Crystal; Symmetry; System; Method; Remark; Result
MnCo; No. 166; uniaxial strain ε = +1% along [11-20]; PBE; -; "lattice constant c 12.10 Å; density 8.946 g/cm³; mean distance to the nearest neighbour 2.451 Å; shortest distance from Co to its first shell of neighbours 2.451 Å; longest distance from Co to its first shell of neighbours 2.477 Å; mean transverse strain -0.253 %"
La2Co2I; P-6m2; -; BLYP; doubtful: it includes the strain energy of another functional's geometry; formation energy -0.60 eV per atom
YSc2N3; No. 11; -; HSE06; -; computed band gap 0.95 eV
WTaSi2; No. 26; -; LAK; -; density of states within about 0.2 eV of the Fermi level 0.504 states/eV per atom
Li2TaNbS6; No. 146; -; HSE06@PBE; -; computed smallest direct gap 1.833 eV
Ge3SiC2; No. 156; under an applied pressure of 2 GPa; TPSS; -; computed band gap 0.00 eV
Na2O; No. 224; fixed Ag2O cell; PET-OMAD-S (machine-learned potential); without LO-TO splitting; highest zone-center phonon frequency 594 cm⁻¹
Cd3HgZn2S6; No. 8; -; r²SCAN; -; "lattice constant a 15.01 Å; lattice constant b 4.028 Å; lattice constant c 9.680 Å; density 5.076 g/cm³; mean distance to the nearest neighbour 2.422 Å; β of the conventional cell 105.7 °"
Pb2ZrTiO6; Pmm2; +0.75% uniaxial strain along [100]; PBEsol; -; "longest distance from Zr to its first shell of neighbours 2.286 Å; mean transverse strain -0.296 %"
In2AlP2As; No. 156; -; PET-MAD-S 1.6 (machine-learned potential); -; "elastic constant C44 28.42 GPa; Poisson's ratio (Hill average) 0.292; Vickers hardness (empirical estimate) 4.831 GPa; longitudinal speed of sound in a polycrystal 4.975 km/s; transverse speed of sound in a polycrystal 2.697 km/s; elastic Debye temperature 307.4 K"
HfZr2S6; No. 71; -; MACE-MPA-0 (machine-learned potential); -; lowest optical phonon at the zone centre (negative if imaginary) 10.80 cm⁻¹
Fe2PtNi2; No. 166; -; LDA; -; computed band gap 0.00 eV
Li3Ag3SbAs; No. 156; -; LDA; -; density of states within about 0.2 eV of the Fermi level 0.088 states/eV per atom
K2BiSbO6; No. 146; (10-10) plane strained biaxially by -4.5%; MACE-MPA-0 (machine-learned potential); -; volume 15.9 Å³ per atom
NbWS3Se; P3m1; -; optB88-vdW; -; density of states within about 0.2 eV of the Fermi level 0.457 states/eV per atom
Pb2TiMnO6; No. 123; -; MACE-MPA-0 (machine-learned potential); without LO-TO splitting; highest zone-center phonon frequency 605 cm⁻¹